DFT results

Compound & Symmetry & System & observed & Functional & Remark & Formation energy [eV] \\
\hline
PbHgSTe & R3m, no. 160 & neutral Pb-on-Hg antisite, supercell size: 32 atoms, reference: pure elements & - & LDA & - & 0.1 \\
GeSi2 & Pm, no. 6 & neutral missing Ge atom (site 2 of 4), 24-atom cell, Si-rich growth conditions & - & GGA-PBE & - & 3.3 \\
Cu & - & neutral single vacancy, supercell size: 27 atoms, reference: pure elements & Cu (fcc, Fm-3m): vacancy formation energy 1.3 eV (labelled unrelaxed) & GFN1-xTB (tight binding) & - & 0.2 \\
GeSi3 & R3m, no. 160 & neutral Si-on-Ge antisite, 28-atom cell, Si-rich growth conditions & - & r²SCAN & doubtful: it includes the strain energy of another functional's geometry & 0.0 \\
Ge3Si5 & Amm2, no. 38 & neutral missing Si atom (next to 2 Ge and 2 Si), 32-atom cell, Ge-rich growth conditions & - & r²SCAN & doubtful & 3.4 \\
In3Al3P4As2 & Cm, no. 8 & neutral missing P atom (site 3 of 4), supercell size: 36 atoms, reference: pure elements & - & PET-OMat-S (machine-learned potential) & - & 2.4 \\
K2GeAs2 & Ibam, no. 72 & neutral missing K atom, supercell size: 30 atoms, reference: pure elements & - & GGA-PBE & - & 1.8 \\
ZrTiN2O & Cc & neutral N vacancy (site 2 of 2), 30-atom cell, from the pure elements & - & r²SCAN & doubtful: it includes the strain energy of another functional's geometry & 3.3 \\
spinel ZnGa2O4 & - & neutral missing Zn atom, supercell size: 28 atoms, reference: pure elements & - & GGA-PBEsol & - & 6.5 \\
Cd2HgSeTe2 & P3m1 & neutral Hg-on-Se antisite, 24-atom cell, from the pure elements & - & GGA-PBEsol & - & 2.5 \\
IrCoNiAl3 & P4mm & neutral Ir-on-Co antisite, 24-atom cell, from the pure elements & - & r²SCAN & doubtful: it includes the strain energy of another functional's geometry & -0.9 \\
zinc-blende GaP & F-43m & neutral Ga-on-P antisite, 32-atom cell, P-rich & - & r²SCAN+D3(BJ) & doubtful: it includes the strain energy of another functional's geometry & 4.1 \\
Y2TaNbO8 & C2, no. 5 & neutral missing O atom (site 2 of 4), supercell size: 24 atoms, reference: pure elements & - & GGA-PBE & - & 5.7 \\
GeSiO4 & C2221, no. 20 & neutral F in an interstitial position, supercell size: 24 atoms, reference: pure elements & - & GGA-PBE & - & 0.4 \\
CaCl2 & Fm-3m & neutral Ca vacancy, 24-atom cell, Cl-rich & - & MACE-MPA-0+D3(BJ) (machine-learned potential) & - & 0.8 \\
rutile SnO2 & P42/mnm & neutral O interstitial, 24-atom cell, O-rich & - & GGA-PBEsol & doubtful: it includes the strain energy of another functional's geometry & 2.0 \\